Within hybrid DFT (HSE06), Co_Zn in ZnO (zinc monoxide) (charge +1, spin 2, about Cs symmetry, nucleus: Zn with 4 O at 1.96 to 2.03 Å, 3.23 Å from the atom with the most spin, mean of 2 alike) (remark: the isotropic part lacks core polarization) is found to have a smallest-magnitude principal value of the ⁶⁷Zn hyperfine tensor of 0.02 MHz, a zinc-67 hyperfine interaction along the principal axis of intermediate coupling strength of -0.48 MHz and a largest-magnitude principal value of the ⁶⁷Zn hyperfine tensor of -0.69 MHz.
Within hybrid DFT (HSE06), Zn on Ga's site next to Zn on Ga's site in InGaZnO4 in P2/m (Ga and Zn ordered in rows, charge -1, spin 1/2, about Cs symmetry, nucleus: Zn with 4 O at 1.94 to 2.00 Å, 2.46 Å from the atom with the most spin) (remark: the isotropic part lacks core polarization) is found to have a smallest-magnitude principal value of the ⁶⁷Zn hyperfine tensor of -18.4 MHz, a zinc-67 hyperfine interaction along the principal axis of intermediate coupling strength of -27.2 MHz and a largest-magnitude principal value of the ⁶⁷Zn hyperfine tensor of -27.2 MHz.